Calculated properties

rev-vdW-DF2 gives Ta6PdBiSe (space group P4mm) an enthalpy of formation of -0.22 eV per atom.
r2SCAN meta-GGA predicts that Tl2Ag5O6 (space group P-31m) has an enthalpy of formation of -0.38 eV per atom.
r2SCAN meta-GGA gives the (130) surface of YGe3 (space group Cmcm) a surface energy σ of 0.93 J m-2.
RPBE gives NiGa₂(111) surface (space group Fm3̄m) a DFT (RPBE) adsorption energy for C* of 3.75 eV, a ΔE_CH₃* (RPBE) of 0.76 eV and a ΔE_C* − ΔE_CH₃* from RPBE of 2.99 eV.
DFT (PBEsol) predicts that KLiPt4Al8 (space group R-3m) (compare: mixture) has a V_PBEsol of 18.17 Å³/atom and a PBEsol formation enthalpy ΔHf at 0 K of -0.752 eV per atom.
HSE06 hybrid DFT gives HgAsO₃I (space group R3̄) a calculated minimum direct energy gap of 1.66 eV and a calculated band gap with SOC of 1.31 eV.
HSEsol gives SrLa₁₁Mo₁₁TcN₃₆ (space group P1) a magnetic moment of 0.00 μB/atom.
HSE06 hybrid DFT predicts that ordered Ga₀.₂₅Al₀.₇₅Te (space group P3m1) has a calculated minimum direct energy gap of 2.13 eV and a calculated band gap with SOC of 1.35 eV.
DFT (PBEsol) predicts that Th₂RhCu₂(010) surface (space group Cmcm) has a work function φ of 3.10 eV.
r2SCAN meta-GGA predicts that CaPd₄Al(0001) surface (space group P6/mmm) has a surface energy σ of 1.39 J m-2.
r2SCAN+rVV10 gives CNS₂F₅(11̄1) surface (space group P1̄) a surface energy σ of 0.10 J m-2.
r2SCAN meta-GGA predicts that Mg₅Rh₄Hg₂(0001) surface (space group R3̄m) has a surface energy σ of 1.14 J m-2.
r2SCAN meta-GGA predicts that NaCaPd₈Al₂(001) surface (space group P4/nmm) has a surface energy σ of 1.12 J m-2.
r2SCAN meta-GGA predicts that Sn₄Nb₈W₅O₃₉ (space group P4) has an average volume per atom of 13.9 Å³/atom.
r2SCAN+rVV10 predicts that Sc₅ZrN₄ (space group P6₃/mmc) has an enthalpy of formation of -1.79 eV per atom.
r2SCAN+rVV10, against HSE06's band edges gives Cd substituting for In in MgIn₂Se₄ (space group I4̄) an acceptor transition level relative to the valence band maximum of 0.77 eV, a deepest defect level measured from the nearest band edge of 0.77 eV, an acceptor-related photoluminescence band maximum ħω_max of 0.83 eV and a classical carrier capture barrier ΔEb of 0.25 eV.